Calculated properties

| Crystal | Space group | Method | Remark | Volume [Å³/atom] |
|---|---|---|---|---|
| Ti$_{3}$V$_{3}$Mo$_{2}$WCo$_{3}$ | Imm2 | SevenNet-0 (machine-learned potential) | - | 13.9 |
| CuIrGeS$_{4}$ | Imma | PET-OMat-S (machine-learned potential) | - | 17.9 |
| CsNbI$_{6}$ | R$\bar{3}$m | PBEsol | - | 46.2 |
| CrMoAu$_{10}$ | C2/m | PBEsol | doubtful | 16.7 |